r2SCAN ΔSCF on r2SCAN+rVV10 geometries run on bare CoSi2(111) slab whose topmost trilayer is Si–Co–Si, N atom (bonded to 2 C and Ta, and to Si of the surface) of intact adsorbed Ta(NMe2)5, adsorption density 0.91 nm⁻² (remark: not checked against measurements; at best metastable, as a reacted form is lower) finished: core-level N 1s binding-energy shift (relative to N bonded to 2 C and Ta in gaseous Ta(NMe2)5, a mean over 5 such atoms, after adding the adsorbate-free surface's work function) = 1.38 eV, initial-state part of the N 1s shift (relative to N bonded to 2 C and Ta in gaseous Ta(NMe2)5, a mean over 5 such atoms, after adding the adsorbate-free surface's work function) = 3.35 eV, final-state (screening) part of the N 1s shift (relative to N bonded to 2 C and Ta in gaseous Ta(NMe2)5, a mean over 5 such atoms, after adding the adsorbate-free surface's work function) = -1.97 eV
PBEsol ΔSCF on r2SCAN+rVV10 geometries run on hydroxylated m-ZrO2(001) at a bridging OH coverage of 7.5 nm⁻², N atom (in C6H18N3Zr; bonded to 2 C and Zr, and to Zr of the surface) of the adsorbed product of the step O-H* + Zr(NMe2)4 → O-Zr(NMe2)3* + HNMe2, adsorption density 0.93 nm⁻² (remark: not checked against measurements; the product may have lower forms) finished: nitrogen 1s binding energy minus that of nitrogen bonded to 2 carbon atoms and one zirconium atom in gaseous Zr(NMe2)4 = -0.07 eV
PBEsol ΔSCF on HSE06 geometries run on Al2SiO5 on (0001) GaN, N atom (bonded to 1 Ge at 1.90 Å and 3 Ga at 1.98 to 2.00 Å; bonded to the added Ge; 1.5 Å into the GaN from the interface at the Ga face (0001) of GaN) at a Ga dangling bond (backed by three N) with Ge in place of the Ga (charge +1; spin moment 1 μB; 0.9 Å into the GaN from the interface at the Ga face (0001) of GaN) in a stack (remark: atoms' shifts narrowly missed their lab check; one small model of the interface; the mean of any spin-split line) finished: ΔBE (N 1s, same atom, with defect minus without) = 0.83 eV
r2SCAN ΔSCF on r2SCAN+rVV10 geometries run on dried amorphous SiO2 substrate with exposed, strained silicon sites and 1.4 × 10¹⁴ free OH groups per cm², N atom (in C2H6N; bonded to 2 C, and to Si of the surface) of reacted ZrCp(NMe2)3 (split into C9H17N2Zr (on O) and C2H6N (on Si)), adsorption density 0.69 nm⁻² (remark: not checked against measurements; one small patch, and a learned potential made the glass; the surface is metastable, as it has a lower form; other products may be lower) finished: nitrogen 1s core-level binding-energy shift relative to gas-phase CpZr(NMe2)3 N bonded to 2 C and Zr, averaged over 3 atoms = 1.35 eV, initial-state part of the N 1s shift (relative to N bonded to 2 C and Zr in gaseous ZrCp(NMe2)3, a mean over 3 such atoms) = 1.31 eV, final-state (screening) part of the N 1s shift (relative to N bonded to 2 C and Zr in gaseous ZrCp(NMe2)3, a mean over 3 such atoms) = 0.04 eV
PBEsol ΔSCF on r2SCAN geometries run on cubic Y2O3 (Ia-3), N on O's site next to Si on Y's site, charge +2, on the Y site with 6 O at 2.25 to 2.33 Å, atom: N with 1 O at 1.60 Å, 1 Si at 1.74 Å and 2 Y at 2.41 to 3.05 Å, part of the defect (remark: such values missed their lab check) finished: N 1s XPS chemical shift vs. N on the O site (q = -1) = 4.10 eV
PBEsol ΔSCF on r2SCAN geometries run on wurtzite AlN, Ca_Al-Ge_Al associate, charge 0, atom: N with 1 Ge at 1.81 Å, 2 Al at 1.85 to 1.87 Å and 1 Ca at 2.22 Å, 1.8 Å from the defect (remark: such values missed their lab check) finished: N 1s core-level binding energy shift from the defect-free crystal = -0.08 eV
CCSD(T) with a fixed core hole on r2SCAN+rVV10 geometries run on gaseous 1,2,4-triazole, N atom (bonded to C and N), one molecule in free space finished: shift in N 1s core ionisation energy relative to nitrogen attached to 3 H in NH3 gas = 0.40 eV
RPBE ΔSCF on r2SCAN+rVV10 geometries run on adsorbate-free Pt(111), N atom (in C6H18N3Ti; bonded to 2 C and Ti, and to Pt of the surface; one of 2 alike) of the adsorbed product of the step Ti(NMe2)4 → Ti(NMe2)3* + NMe2*, adsorption density 0.94 nm⁻² (remark: not checked against measurements; the program warned about the relaxation's electronic state; the product may have lower forms) finished: N 1s binding energy shift with respect to N bound to 2 C and one Ti in gas-phase TDMAT (work function of the adsorbate-free surface added) = 1.23 eV
PBEsol ΔSCF on r2SCAN+rVV10 geometries run on Ru(0001), with a quarter layer of O in hcp hollows (2×2), N atom (bonded to 2 H and C, and to Ru of the surface) of intact adsorbed (3-aminopropyl)triethoxysilane, coverage 0.57 per nm² (remark: not checked against measurements) finished: core-level N 1s binding-energy shift (relative to N bonded to 2 H and C in gaseous APTES, after adding the adsorbate-free surface's work function) = 0.40 eV
HSE06 ΔSCF run on Si3N4/Al0.25Ga0.75N (polar faces), N atom (bonded to 3 Si at 1.66 to 1.85 Å; 1.7 Å from the defect's centre; 3.6 Å into the amorphous Si3N4 from the interface at the N face (000-1) of Al0.25Ga0.75N) at a Si dangling bond (backed by three N) (charge +1; 4.9 Å into the amorphous Si3N4 from the interface at the N face (000-1) of Al0.25Ga0.75N) in a stack (remark: atoms' shifts narrowly missed their lab check; one small model of the interface) finished: ΔBE (N 1s, same atom, with defect minus without) = 1.22 eV
r2SCAN ΔSCF on r2SCAN+rVV10 geometries run on bare a-InGaZnO4 surface, N atom (in C10H30N5Ta; bonded to 2 C and Ta; one of 3 alike) of reacted Ta(NMe2)5 (split into C8H24N4Ta (on Ga and O) and C2H6N (on Ga)), adsorption density 0.86 nm⁻² (remark: not checked against measurements; one small patch, and a learned potential made the glass; other products may be lower) finished: core-level N 1s binding-energy shift relative to N bonded to 2 C and Ta in gaseous Ta(NMe2)5, a mean over 5 such atoms = 0.97 eV, initial-state term of the N 1s BE shift, ref. N bonded to 2 C and Ta in gaseous Ta(NMe2)5 (average of 5 such atoms) = 1.81 eV, screening part of the nitrogen 1s chemical shift, ref. N bound to 2 C and Ta in gaseous PDMAT, averaged over 5 such atoms = -0.84 eV
HSE06 ΔSCF on r2SCAN geometries run on hexagonal BN, C_B-N_B associate, at the measured lattice, charge -1, atom: N with 2 N at 1.45 to 1.46 Å, part of the defect (remark: such values missed their lab check) finished: N 1s core-level binding energy shift from the defect-free crystal = -2.15 eV